With r²SCAN, we obtain for iridium monoboride (Cmcm) a density of 16.23 g/cm³, a mean distance to the nearest neighbour of 2.068 Å, a lattice constant a of 3.233 Å, a lattice constant b of 7.241 Å, a lattice constant c of 3.551 Å and a mean distance from the Ir site to its 7 nearest neighbours of 2.340 Å. With LDA, we obtain for bismuth antimonate (Cm) (remark: doubtful) a hole mass (harmonic mean over directions) of 1.250 m_e. Calculations on CoNiO₂ (R3̄m) (biaxially strained by +3.6% in the (0001) plane, cell otherwise fixed) with rigid-ion Morse (force field) (remark: without LO-TO splitting) yield a highest zone-center phonon of 785 cm-1. With PET-MAD-S 1.6 (machine-learned potential), we obtain for BaRaCaSO6 (F-43m) a volume of 13.1 Å³/atom. With PBEsol+D3(BJ), we obtain for wurtzite gallium phosphide (P6₃mc) (+2.4% equibiaxial strain in (101̄0)) an energy relative to the unstrained cell of 12.91 meV/atom and a mean in-plane stress, positive in tension of 4.202 GPa. With LDA, we obtain for Al₅N₂P₂Sb (R3m) (remark: doubtful) a density of states within about 0.2 eV of the Fermi level of 0.213 states/eV per atom. Experimentally, unstrained GeTe (R3m) has a thermal conductivity of 5.9 W/(m K) and a thermal conductivity of 8 W/(m K) (300 K). Calculations on α-germanium telluride (+0.5% equibiaxial strain in (0001)) with r²SCAN (remark: doubtful: two programs disagree under PBEsol) yield a mean lattice thermal conductivity at 300 K of 3.179 W/(m K), a lattice thermal conductivity across the c axis at 300 K of 3.900 W/(m K) and a mean lattice thermal conductivity at 300 K with a single isotope of each element of 3.268 W/(m K). With PBEsol, we obtain for Cd₅BeTe₆ (R3) a hole mass (harmonic mean over directions) of 0.226 m_e, a shear modulus (Hill average) of 16.09 GPa, a Young's modulus (Hill average) of 42.85 GPa, an elastic constant C11 of 64.42 GPa and an elastic constant C12 of 33.21 GPa. Calculations on Cu₄MgP₂ (P4₂/mnm) (-2.4% equibiaxial strain in (001)) with SevenNet-0 (machine-learned potential) yield a volume of 13.2 Å³/atom. With PBEsol, we obtain for Cu2PbSTeSe (P21) a volume of 24.4 Å³/atom. With PBEsol, we obtain for AgCuAl2 (I4/mmm) a density of states within about 0.2 eV of the Fermi level of 0.378 states/eV per atom, a mean Fermi velocity of 8.903 10⁵ m/s, a Drude plasma energy (mean over directions) of 8.186 eV, a Drude plasma energy (in the basal plane) of 8.124 eV, a Drude plasma energy (along c) of 8.308 eV and a resistivity times mean free path, ρλ (mean over directions) of 7.883 10⁻¹⁶ Ω m². Calculations on CuTiZr₂ (P4/mmm) (+2% equibiaxial strain in (100)) with r²SCAN yield a volume of 19.2 Å³/atom.